Simulation summary

When Bi<sub>3</sub>ScSe<sub>6</sub> (space group P2<sub>1</sub>/m) is calculated with r2SCAN+rVV10, the electron occupation of the 6s subshell per bismuth atom is 1.9, the DOS-weighted average of E − E<sub>VBM</sub> over occupied Bi 6s states is -10.65 eV, the electron occupation of the 6p subshell per bismuth atom is 2.3, the electron occupation of the 3d subshell per scandium atom is 1.6, the electron occupation of the 4p subshell per selenium atom is 4.6 and the DOS-weighted average of E − E<sub>VBM</sub> over occupied Se 4p states is -2.64 eV.

We ran r2SCAN on Ir<sub>3</sub>RuV<sub>4</sub> (space group Pmc2<sub>1</sub>) and found that its electron occupation of the 3d subshell per vanadium atom is 3.8, its mean energy of the filled vanadium 3d states measured from the Fermi level is -2.61 eV, its electron occupation of the 4d subshell per ruthenium atom is 7.3, its mean energy of the filled ruthenium 4d states measured from the Fermi level is -3.07 eV, its electron occupation of the 5d subshell per iridium atom is 7.9 and its mean energy of the filled iridium 5d states measured from the Fermi level is -3.90 eV.

When Ag<sub>2</sub>In<sub>3</sub>La<sub>2</sub> (space group Cmcm) is calculated with r2SCAN, the electron occupation of the 5d subshell per lanthanum atom is 2.1, the mean energy of the filled lanthanum 5d states measured from the Fermi level is -1.65 eV, the electron occupation of the 4f subshell per lanthanum atom is 0.1, the mean energy of the filled lanthanum 4f states measured from the Fermi level is -1.10 eV, the electron occupation of the 4d subshell per silver atom is 9.7 and the mean energy of the filled silver 4d states measured from the Fermi level is -4.83 eV.

When Eu2SiO4 (space group Pnma) is calculated with r2SCAN, the electron occupation of the 5d subshell per europium atom is 0.8, the DOS-weighted average of E − E<sub>VBM</sub> over occupied Eu 5d states is -6.77 eV, the electron occupation of the 4f subshell per europium atom is 7.0, the DOS-weighted average of E − E<sub>VBM</sub> over occupied Eu 4f states is -0.43 eV, the electron occupation of the 3p subshell per silicon atom is 0.9 and the DOS-weighted average of E − E<sub>VBM</sub> over occupied Si 3p states is -8.16 eV.

We ran r2SCAN+rVV10 on AuBiSnTe<sub>3</sub> (space group P2<sub>1</sub>/m) and found that its electron occupation of the 6s subshell per bismuth atom is 2.0, its DOS-weighted average of E − E<sub>VBM</sub> over occupied Bi 6s states is -10.83 eV, its electron occupation of the 6p subshell per bismuth atom is 2.6, its electron occupation of the 5d subshell per gold atom is 9.7, its DOS-weighted average of E − E<sub>VBM</sub> over occupied Au 5d states is -4.26 eV and its electron occupation of the 5s subshell per tin atom is 1.9.

We ran r2SCAN on Nb<sub>2</sub>PdSn (space group Immm) and found that its electron occupation of the 5p subshell per tin atom is 2.8 and its mean energy of the filled tin 5p states measured from the Fermi level is -3.54 eV.

When Ni3ZnSi2 (space group P1) is calculated with r2SCAN, the electron occupation of the 3d subshell per nickel atom is 9.0, the mean energy of the filled nickel 3d states measured from the Fermi level is -2.76 eV, the electron occupation of the 3d subshell per zinc atom is 9.9, the mean energy of the filled zinc 3d states measured from the Fermi level is -7.93 eV, the electron occupation of the 3p subshell per silicon atom is 3.1 and the mean energy of the filled silicon 3p states measured from the Fermi level is -5.33 eV.

We ran r2SCAN on Ca<sub>3</sub>N<sub>6</sub>Np<sub>2</sub>Pu (space group C2/m) and found that its electron occupation of the 5f subshell per plutonium atom is 5.0, its mean energy of the filled plutonium 5f states measured from the Fermi level is -1.50 eV, its electron occupation of the 2p subshell per nitrogen atom is 4.1 and its mean energy of the filled nitrogen 2p states measured from the Fermi level is -2.96 eV.

When C<sub>8</sub>H<sub>8</sub>CuN<sub>2</sub>O<sub>6</sub> (space group P2<sub>1</sub>/c) is calculated with r2SCAN+rVV10, the electron occupation of the 2p subshell per nitrogen atom is 3.6, the DOS-weighted average of E − E<sub>VBM</sub> over occupied N 2p states is -3.51 eV, the electron occupation of the 1s subshell per hydrogen atom is 0.5, the DOS-weighted average of E − E<sub>VBM</sub> over occupied H 1s states is -5.88 eV, the electron occupation of the 3d subshell per copper atom is 9.2 and the DOS-weighted average of E − E<sub>VBM</sub> over occupied Cu 3d states is -1.78 eV.

We ran r2SCAN+U on K<sub>4</sub>O<sub>12</sub>PaU<sub>3</sub> (space group Im-3m) and found that its electron occupation of the 6d subshell per uranium atom is 1.6, its DOS-weighted average of E − E<sub>VBM</sub> over occupied U 6d states is -3.73 eV, its electron occupation of the 5f subshell per uranium atom is 2.5, its DOS-weighted average of E − E<sub>VBM</sub> over occupied U 5f states is -1.49 eV, its electron occupation of the 2p subshell per oxygen atom is 4.7 and its DOS-weighted average of E − E<sub>VBM</sub> over occupied O 2p states is -2.77 eV.

When La3Pd2Pt2Ge4 (space group Immm) is calculated with r2SCAN, the electron occupation of the 5d subshell per platinum atom is 9.0, the mean energy of the filled platinum 5d states measured from the Fermi level is -3.52 eV, the electron occupation of the 4s subshell per germanium atom is 1.4, the mean energy of the filled germanium 4s states measured from the Fermi level is -8.88 eV, the electron occupation of the 4p subshell per germanium atom is 2.9 and the mean energy of the filled germanium 4p states measured from the Fermi level is -2.94 eV.

We ran r2SCAN on As<sub>2</sub>BaLiRh<sub>2</sub> (space group P-3m1) and found that its electron occupation of the 4p subshell per arsenic atom is 3.9 and its mean energy of the filled arsenic 4p states measured from the Fermi level is -3.85 eV.

When Bi<sub>3</sub>O<sub>7</sub>Tc (space group P2<sub>1</sub>) is calculated with r2SCAN, the electron occupation of the 6s subshell per bismuth atom is 1.8, the mean energy of the filled bismuth 6s states measured from the Fermi level is -9.24 eV, the electron occupation of the 6p subshell per bismuth atom is 1.3, the mean energy of the filled bismuth 6p states measured from the Fermi level is -4.88 eV, the electron occupation of the 4d subshell per technetium atom is 4.6 and the mean energy of the filled technetium 4d states measured from the Fermi level is -4.29 eV.

When LaRh<sub>2</sub>Sb (space group Pnma) is calculated with r2SCAN, the electron occupation of the 5s subshell per antimony atom is 1.4, the mean energy of the filled antimony 5s states measured from the Fermi level is -10.26 eV, the electron occupation of the 5p subshell per antimony atom is 3.3 and the mean energy of the filled antimony 5p states measured from the Fermi level is -3.84 eV.

We ran r2SCAN on Al<sub>2</sub>Au<sub>4</sub>InLa (space group R-3m) and found that its electron occupation of the 5d subshell per lanthanum atom is 2.1, its mean energy of the filled lanthanum 5d states measured from the Fermi level is -2.51 eV, its electron occupation of the 4f subshell per lanthanum atom is 0.2, its mean energy of the filled lanthanum 4f states measured from the Fermi level is -2.09 eV, its electron occupation of the 5d subshell per gold atom is 9.6 and its mean energy of the filled gold 5d states measured from the Fermi level is -5.21 eV.

When NiPt (space group P2) is calculated with r2SCAN, the electron occupation of the 3d subshell per nickel atom is 8.7, the mean energy of the filled nickel 3d states measured from the Fermi level is -2.17 eV, the electron occupation of the 5d subshell per platinum atom is 9.0 and the mean energy of the filled platinum 5d states measured from the Fermi level is -3.76 eV.

We ran r2SCAN on InMgPd<sub>2</sub> (space group Cmcm) and found that its electron occupation of the 4d subshell per palladium atom is 9.5, its mean energy of the filled palladium 4d states measured from the Fermi level is -3.23 eV, its electron occupation of the 5s subshell per indium atom is 1.2, its mean energy of the filled indium 5s states measured from the Fermi level is -6.48 eV, its electron occupation of the 5p subshell per indium atom is 2.4 and its mean energy of the filled indium 5p states measured from the Fermi level is -3.38 eV.

When GeIrLaN (space group P4/nmm) is calculated with r2SCAN, the electron occupation of the 5d subshell per lanthanum atom is 1.6, the mean energy of the filled lanthanum 5d states measured from the Fermi level is -3.32 eV, the electron occupation of the 4f subshell per lanthanum atom is 0.2, the mean energy of the filled lanthanum 4f states measured from the Fermi level is -2.45 eV, the electron occupation of the 5d subshell per iridium atom is 8.1 and the mean energy of the filled iridium 5d states measured from the Fermi level is -3.18 eV.

We ran r2SCAN on Ag<sub>2</sub>As<sub>3</sub>La<sub>2</sub> (space group C2/m) and found that its electron occupation of the 5d subshell per lanthanum atom is 2.0, its electron occupation of the 4f subshell per lanthanum atom is 0.2, its DOS-weighted average of E − E<sub>VBM</sub> over occupied La 4f states is -1.62 eV, its electron occupation of the 4d subshell per silver atom is 9.8, its DOS-weighted average of E − E<sub>VBM</sub> over occupied Ag 4d states is -4.70 eV and its electron occupation of the 4s subshell per arsenic atom is 1.6.

We ran r2SCAN+rVV10 on As<sub>2</sub>SnTe<sub>3</sub>Y<sub>6</sub> (space group C2/m) and found that its electron occupation of the 4d subshell per yttrium atom is 2.0, its electron occupation of the 5s subshell per tin atom is 1.3, its mean energy of the filled tin 5s states measured from the Fermi level is -7.56 eV, its electron occupation of the 5p subshell per tin atom is 3.2, its mean energy of the filled tin 5p states measured from the Fermi level is -1.83 eV and its electron occupation of the 4s subshell per arsenic atom is 1.5.

We ran r2SCAN+rVV10 on Cl<sub>5</sub>HgLiNa<sub>2</sub> (space group Cmc2<sub>1</sub>) and found that its electron occupation of the 5d subshell per mercury atom is 10, its DOS-weighted average of E − E<sub>VBM</sub> over occupied Hg 5d states is -5.35 eV, its electron occupation of the 3p subshell per chlorine atom is 5.7 and its DOS-weighted average of E − E<sub>VBM</sub> over occupied Cl 3p states is -1.77 eV.

When C24H32Cl2N8O2Pt (space group P-1) is calculated with r2SCAN+rVV10, the electron occupation of the 2p subshell per nitrogen atom is 3.5, the DOS-weighted average of E − E<sub>VBM</sub> over occupied N 2p states is -5.27 eV, the electron occupation of the 1s subshell per hydrogen atom is 0.6, the DOS-weighted average of E − E<sub>VBM</sub> over occupied H 1s states is -5.93 eV, the electron occupation of the 5d subshell per platinum atom is 8.5 and the DOS-weighted average of E − E<sub>VBM</sub> over occupied Pt 5d states is -1.63 eV.

We ran r2SCAN on MnRhRuSn (space group F-43m) and found that its electron occupation of the 5s subshell per tin atom is 1.3, its mean energy of the filled tin 5s states measured from the Fermi level is -8.69 eV, its electron occupation of the 5p subshell per tin atom is 2.8 and its mean energy of the filled tin 5p states measured from the Fermi level is -4.26 eV.

We ran r2SCAN on the erbium nickel germanide ErNiGe$_2$ (space group Cmcm) and found that its electron occupation of the 4p subshell per germanium atom is 2.9 and its mean energy of the filled germanium 4p states measured from the Fermi level is -3.83 eV.

We ran r2SCAN+U on BaCr<sub>2</sub>Nb<sub>2</sub>O<sub>11</sub> (space group C2) and found that its electron occupation of the 5p subshell per barium atom is 5.9, its DOS-weighted average of E − E<sub>VBM</sub> over occupied Ba 5p states is -12.02 eV, its electron occupation of the 3d subshell per chromium atom is 3.9, its DOS-weighted average of E − E<sub>VBM</sub> over occupied Cr 3d states is -4.85 eV, its electron occupation of the 4d subshell per niobium atom is 2.5 and its DOS-weighted average of E − E<sub>VBM</sub> over occupied Nb 4d states is -5.29 eV.

We ran r2SCAN on AuCu<sub>2</sub>Pt (space group P4/mmm) and found that its electron occupation of the 5d subshell per platinum atom is 9.2, its mean energy of the filled platinum 5d states measured from the Fermi level is -3.03 eV, its electron occupation of the 3d subshell per copper atom is 9.8, its mean energy of the filled copper 3d states measured from the Fermi level is -2.40 eV, its electron occupation of the 5d subshell per gold atom is 9.7 and its mean energy of the filled gold 5d states measured from the Fermi level is -4.78 eV.

When As<sub>2</sub>CsCu<sub>2</sub>K<sub>3</sub> (space group Pm) is calculated with r2SCAN+rVV10, the electron occupation of the 5p subshell per cesium atom is 5.9, the DOS-weighted average of E − E<sub>VBM</sub> over occupied Cs 5p states is -9.58 eV, the electron occupation of the 3p subshell per potassium atom is 6.0, the DOS-weighted average of E − E<sub>VBM</sub> over occupied K 3p states is -14.97 eV, the electron occupation of the 3d subshell per copper atom is 9.8 and the DOS-weighted average of E − E<sub>VBM</sub> over occupied Cu 3d states is -2.00 eV.

We ran r2SCAN+U on As<sub>2</sub>BiFeO<sub>8</sub> (space group I-4m2) and found that its electron occupation of the 4s subshell per arsenic atom is 0.5, its DOS-weighted average of E − E<sub>VBM</sub> over occupied As 4s states is -9.53 eV, its electron occupation of the 4p subshell per arsenic atom is 1.2, its DOS-weighted average of E − E<sub>VBM</sub> over occupied As 4p states is -5.67 eV, its electron occupation of the 2p subshell per oxygen atom is 5.0 and its DOS-weighted average of E − E<sub>VBM</sub> over occupied O 2p states is -3.53 eV.

We ran r2SCAN+rVV10 on TiPtBi (space group R-3m) and found that its electron occupation of the 6p subshell per bismuth atom is 3.5 and its mean energy of the filled bismuth 6p states measured from the Fermi level is -2.68 eV.

We ran r2SCAN on Ba3Au (space group P4/mmm) and found that its electron occupation of the 5p subshell per barium atom is 6.0, its mean energy of the filled barium 5p states measured from the Fermi level is -14.57 eV, its electron occupation of the 5d subshell per gold atom is 9.8 and its mean energy of the filled gold 5d states measured from the Fermi level is -4.48 eV.

When LiNaS (space group P4/nmm) is calculated with r2SCAN, the electron occupation of the 3p subshell per sulfur atom is 5.4 and the DOS-weighted average of E − E<sub>VBM</sub> over occupied S 3p states is -1.21 eV.

When RaSrAl4O8 (space group Imm2) is calculated with r2SCAN, the electron occupation of the 3p subshell per aluminum atom is 0.7, the DOS-weighted average of E − E<sub>VBM</sub> over occupied Al 3p states is -2.82 eV, the electron occupation of the 2p subshell per oxygen atom is 5.3 and the DOS-weighted average of E − E<sub>VBM</sub> over occupied O 2p states is -1.74 eV.